Calculated properties

## wurtzite GaN (space group P63mc), Mn on Ga's site next to Si on Ga's site, charge 0, spin 5/2, about Cs symmetry, nucleus: Ga with 4 N at 1.90 to 1.96 Å, 3.19 Å from the atom with the most spin, mean of 2 alike
r2SCAN on HSE06 geometries results
nuclear quadrupole coupling constant (NQCC) of gallium-69: -10.7 MHz
atomic spin population (Voronoi partitioning): 0.011 electrons